DFT results

At the Meep, on r2SCAN with the gap of HSE06 level, triclinic LiIn<sub>3</sub>AlGeSb<sub>3</sub> (P1, No. 1) shows a WGP extinction ratio at 365 nm of 55.2 dB and a wire-grid polarizer transmittance at 365 nm of 58 %.

At the Meep, on r2SCAN with the gap of VASP's r2SCAN level, tetragonal InGaSb<sub>2</sub> (I-42d, No. 122) (gap: own, wavelength: 365, period: 100, width: 30, height: 150) shows a WGP extinction ratio at 365 nm of 57.3 dB and a wire-grid polarizer transmittance at 365 nm of 58 %.

At the Meep, on PBEsol level, Hf5Ir3B (P63/mcm) (gap: HSE06, wavelength: 365, period: 100, width: 30, height: 150) shows a WGP extinction ratio at 365 nm of 32.7 dB and a wire-grid polarizer transmittance at 365 nm of 65 %.

According to Meep, on r2SCAN with the gap of HSE06, orthorhombic Sc<sub>3</sub>Hf<sub>4</sub>Ir<sub>4</sub>Pt<sub>3</sub>Sb<sub>7</sub> (Imm2, No. 44) has a WGP extinction ratio at 365 nm of 60.4 dB and a wire-grid polarizer transmittance at 365 nm of 57 %.

According to Meep, on r2SCAN, trigonal CuGe<sub>3</sub>Si (P-3m1, No. 164) (gap: HSE06, wavelength: 365, period: 100, width: 30, height: 150) has a WGP extinction ratio at 365 nm of 50.9 dB and a wire-grid polarizer transmittance at 365 nm of 59 %.

According to Meep, on r2SCAN with the gap of HSE06, tetragonal Hf<sub>2</sub>Ni<sub>2</sub>AlAs (I-42d, No. 122) has a WGP extinction ratio at 365 nm of 52.4 dB and a wire-grid polarizer transmittance at 365 nm of 59 %.

At the Meep, on r2SCAN level, orthorhombic Ti<sub>2</sub>TaRe<sub>3</sub> (Cmmm, No. 65) shows a WGP extinction ratio at 365 nm of 55.4 dB and a wire-grid polarizer transmittance at 365 nm of 57 %.

According to Meep, on r2SCAN with the gap of HSE06, rhombohedral Bi<sub>2</sub>SnS<sub>4</sub> (R-3m, No. 166) has a WGP extinction ratio at 365 nm of 48.1 dB and a wire-grid polarizer transmittance at 365 nm of 59 %.

According to Meep, on r2SCAN with the gap of HSE06, CuAlGe2P4 (I-4) has a WGP extinction ratio at 365 nm of 31.2 dB and a wire-grid polarizer transmittance at 365 nm of 63 %.

At the Meep, on r2SCAN+rVV10 with the gap of HSE06 level, tetragonal MnGeAs<sub>2</sub> (I-42d, No. 122) shows a WGP extinction ratio at 365 nm of 36.6 dB and a wire-grid polarizer transmittance at 365 nm of 62 %.

According to an index that was given by hand, InSn2Sb (R3m) (gap: HSE06, wavelength: 365, period: 100, width: 30, height: 150) (remark: a lower bound, with an index that was given by hand) has a WGP extinction ratio at 365 nm of 67.6 dB.

According to Meep, on r2SCAN, Dy2PbN (#194) has a WGP extinction ratio at 365 nm of 19.3 dB and a wire-grid polarizer transmittance at 365 nm of 63 %.

At the Meep, on r2SCAN level, orthorhombic LaRu<sub>2</sub>B<sub>2</sub> (Fddd, No. 70) (gap: HSE06, wavelength: 365, period: 100, width: 30, height: 150) shows a WGP extinction ratio at 365 nm of 34.9 dB and a wire-grid polarizer transmittance at 365 nm of 64 %.

At the Meep, on r2SCAN level, Sc3CoRu3In (R-3m) (gap: HSE06, wavelength: 365, period: 100, width: 30, height: 150) shows a WGP extinction ratio at 365 nm of 40.5 dB and a wire-grid polarizer transmittance at 365 nm of 63 %.

According to Meep, on r2SCAN, orthorhombic HgGe<sub>5</sub>Si<sub>2</sub>SbAs (Imm2, No. 44) (gap: HSE06, wavelength: 365, period: 100, width: 30, height: 100) has a WGP extinction ratio at 365 nm of 32.3 dB and a wire-grid polarizer transmittance at 365 nm of 71 %.

According to Meep, on r2SCAN, cubic TiNbRe<sub>2</sub> (Fm-3m, No. 225) has a WGP extinction ratio at 365 nm of 51.1 dB and a wire-grid polarizer transmittance at 365 nm of 57 %.